formula  system  functional  result
gas-phase ligand-exchange reaction MoF6 + SiH3N(CH3)2 → Mo(N(CH3)2)F5 + SiH3F  -  ωB97X-D3(BJ)  molar activation entropy from infinitely separated reactants along the singlet reaction path at 1 bar and 298 K -206.2 J/(mol K); ZPE correction to the singlet barrier height measured from the isolated reactants 13.7 kJ/mol
gas-phase silylation SiH(N(CH3)2)3 + SiH4 → CH3N(CH3)SiH(SiH3)N(CH3)CH3 + HN(CH3)2  -  ωB97X-D3(BJ)  molar activation entropy from infinitely separated reactants along the singlet reaction path at 1 bar and 298 K -153.6 J/(mol K); ZPE correction to the singlet barrier height measured from the isolated reactants 13.1 kJ/mol
vapor-phase ligand metathesis of SiHCl3 with BH3 giving SiH2Cl2 and BH2Cl  -  ωB97X-D3(BJ)  molar activation entropy from infinitely separated reactants along the singlet reaction path at 1 bar and 298 K -145.0 J/(mol K); ZPE correction to the singlet barrier height measured from the isolated reactants 13.7 kJ/mol
the gas-phase reaction Hf(CH3)2Cp2 + B(OH)(OSiH3)2 → Hf(OB(OSiH3)2)(CH3)2Cp + CpH  second reactant: a molecular model of boron's hydroxyl; surface modeled: silica  ωB97X-D3(BJ)  molar activation entropy from infinitely separated reactants along the singlet reaction path at 1 bar and 298 K -191.4 J/(mol K); ZPE correction to the singlet barrier height measured from the isolated reactants -14.4 kJ/mol
gas-phase protolysis MoH2Cp2 + HCl → MoH2CpCl + CpH  -  ωB97X-D3(BJ)  molar activation entropy from infinitely separated reactants along the singlet reaction path at 1 bar and 298 K -140.2 J/(mol K); ZPE correction to the singlet barrier height measured from the isolated reactants 13.8 kJ/mol
protonolysis reaction WOF4(g) + HI(g) → WOF3I(g) + HF(g)  -  ωB97X-D3(BJ)  molar activation entropy from infinitely separated reactants along the singlet reaction path at 1 bar and 298 K -143.2 J/(mol K); ZPE correction to the singlet barrier height measured from the isolated reactants 1.1 kJ/mol
protonolysis reaction HfCl4(g) + HCOOH(g) → Hf(HCOO)Cl3(g) + HCl(g)  -  ωB97X-D3(BJ)  molar activation entropy from infinitely separated reactants along the singlet reaction path at 1 bar and 298 K -153.4 J/(mol K); ZPE correction to the singlet barrier height measured from the isolated reactants -6.7 kJ/mol
gas-phase ligand exchange between Ti(N(CH3)2)4 and SiH4 yielding Ti(N(CH3)2)3(SiH3) and HN(CH3)2  -  ωB97X-D3(BJ)  molar activation entropy from infinitely separated reactants along the singlet reaction path at 1 bar and 298 K -149.3 J/(mol K); ZPE correction to the singlet barrier height measured from the isolated reactants 11.6 kJ/mol
protolysis reaction NbCl5(g) + CH3CH(CH3)OH(g) → Nb(CH3CH(CH3)O)Cl4(g) + HCl(g)  -  ωB97X-D3(BJ)  molar activation entropy from infinitely separated reactants along the singlet reaction path at 1 bar and 298 K -177.6 J/(mol K); ZPE correction to the singlet barrier height measured from the isolated reactants -9.6 kJ/mol
the gas-phase silylation HfCl4 + SiHCl3 → Hf(SiCl3)Cl3 + HCl  -  ωB97X-D3(BJ)  molar activation entropy from infinitely separated reactants along the singlet reaction path at 1 bar and 298 K -159.0 J/(mol K); ZPE correction to the singlet barrier height measured from the isolated reactants -5.8 kJ/mol
gas-phase reaction Si(OCH3)3(CH2CH2CH3) + cyclo[OSiH2OSiH2OSiH2OSiH2] → Si(OCH3)2(CH2CH2CH3)(OSiH2OSiH2OSiH2OSiH2OCH3)  second reactant: a molecular model of a siloxane ring of four Si; surface modeled: silica  ωB97X-D3(BJ)  molar activation entropy from infinitely separated reactants along the singlet reaction path at 1 bar and 298 K -243.7 J/(mol K); ZPE correction to the singlet barrier height measured from the isolated reactants 10.7 kJ/mol
the gas-phase silylation TaI5 + SiH4 → Ta(SiH3)I4 + HI  -  ωB97X-D3(BJ)  molar activation entropy from infinitely separated reactants along the singlet reaction path at 1 bar and 298 K -145.0 J/(mol K); ZPE correction to the singlet barrier height measured from the isolated reactants 0.2 kJ/mol
gas-phase reaction WCl5 + cyclo[OSiH2OSiH2] → W(OSiH2OSiH2Cl)Cl4  second reactant: a molecular model of a siloxane ring of two Si; surface modeled: silica  ωB97X-D3(BJ)  ΔS‡(298 K, 1 bar) relative to separated reactants on the doublet surface -168.7 J/(mol K); zero-point vibrational energy contribution to the enthalpy of activation from separated reactants along the doublet path 3.9 kJ/mol
gas-phase abstraction Rh(C2H4)2(acac) + H → Rh(CH3C(O)CHC(CH2)O)(C2H4)2 + H2  acac: acetylacetonate  ωB97X-D3(BJ)  ΔS‡(298 K, 1 bar) relative to separated reactants on the doublet surface -88.8 J/(mol K); zero-point vibrational energy contribution to the enthalpy of activation from separated reactants along the doublet path -6.4 kJ/mol
the gas-phase protolysis SiH2I2 + HCOOH → SiH2IOCHO + HI  -  ωB97X-D3(BJ)  molar activation entropy from infinitely separated reactants along the singlet reaction path at 1 bar and 298 K -174.3 J/(mol K); ZPE correction to the singlet barrier height measured from the isolated reactants 5.1 kJ/mol
the gas-phase ligand exchange MoCl4 + Si2H6 → MoHCl3 + SiH3SiH2Cl  -  ωB97X-D3(BJ)  transition-state entropy relative to the separated reactants at 298 K and 1 bar for the triplet pathway -154.4 J/(mol K); ΔZPE‡ relative to separated reactants (triplet path) 5.6 kJ/mol